| Compound | Case | Functional | Remark | Result |
|---|---|---|---|---|
| SiMe3Cl adsorbed on amorphous Al2O3 with 7.2 F per nm² | coverage 0.90 × 10¹⁴ cm⁻², molecular state | r²SCAN+rVV10 | one small patch, and a learned potential made the glass; the surface is metastable, as it has a lower form | deformation energy of the surface 0.29 eV; deformation energy of the adsorbate 0.12 eV; interaction energy of the deformed adsorbate and surface -1.42 eV; nonlocal dispersion term of the adsorption energy -0.31 eV |
| iPrOH adsorbed on bare monoclinic HfO2(-111) | coverage 0.76 × 10¹⁴ cm⁻², molecular state | r²SCAN+rVV10 | - | deformation energy of the surface 0.48 eV; deformation energy of the adsorbate 0.20 eV; interaction energy of the deformed adsorbate and surface -2.35 eV; nonlocal dispersion term of the adsorption energy -0.35 eV |
| MoO₂Cl₂ adsorbed on H-terminated Si(111), with one H on each top Si atom | coverage 0.87 × 10¹⁴ cm⁻², molecular state | r²SCAN+rVV10 | at best metastable, as a reacted form is lower in r2SCAN+rVV10 | deformation energy of the surface 0.01 eV; deformation energy of the adsorbate 0.01 eV; interaction energy of the deformed adsorbate and surface -0.32 eV; nonlocal dispersion term of the adsorption energy -0.23 eV; zero-point energy change on adsorption 0.01 eV; highest harmonic wavenumber of the adsorbate 1030 cm-1 |
| tBuNH2 adsorbed on α-cristobalite SiO2(101) with 4.9 single silanols per nm² | coverage 0.61 × 10¹⁴ cm⁻², molecular state | r²SCAN+rVV10 | - | deformation energy of the surface 0.44 eV; deformation energy of the adsorbate 0.01 eV; interaction energy of the deformed adsorbate and surface -1.44 eV; nonlocal dispersion term of the adsorption energy -0.24 eV |
| MeCHO adsorbed on bare Ru(0001) | coverage 0.99 × 10¹⁴ cm⁻², molecular state | r²SCAN+rVV10 | at best metastable, as a reacted form is lower in r2SCAN+rVV10 | deformation energy of the surface 0.14 eV; deformation energy of the adsorbate 1.80 eV; interaction energy of the deformed adsorbate and surface -3.38 eV; nonlocal dispersion term of the adsorption energy -0.37 eV |
| hexafluorobutadiene adsorbed on bare Mo(110) | coverage 0.89 × 10¹⁴ cm⁻², molecular state | r²SCAN+rVV10 | at best metastable, as a reacted form is lower in r2SCAN+rVV10 | deformation energy of the surface 0.25 eV; deformation energy of the adsorbate 4.78 eV; interaction energy of the deformed adsorbate and surface -8.30 eV; nonlocal dispersion term of the adsorption energy -0.68 eV |
| atomic F adsorbed on bare TiN(111), ending in Ti | adsorbate loading of 1.08 per nm² | r²SCAN+rVV10 | the slab's magnetism is unchecked; the slab's magnetism is probably much exaggerated | deformation energy of the surface 0.03 eV; interaction energy of the deformed adsorbate and surface -6.48 eV; nonlocal dispersion term of the adsorption energy -0.08 eV; zero-point energy change on adsorption 0.05 eV; highest harmonic wavenumber of the adsorbate 410 cm-1 |
| SiCl₄ adsorbate on bixbyite Y₂O₃(111) bearing 9.3 F per nm² from fluorination | coverage 0.52 × 10¹⁴ cm⁻², molecular state | r²SCAN+rVV10 | partly dissociated, with a bond stretched by over 18%; one of several forms of this termination | deformation energy of the surface 1.71 eV; deformation energy of the adsorbate 3.81 eV; interaction energy of the deformed adsorbate and surface -7.41 eV; nonlocal dispersion term of the adsorption energy -0.46 eV; zero-point energy change on adsorption 0.02 eV; highest harmonic wavenumber of the adsorbate 918 cm-1 |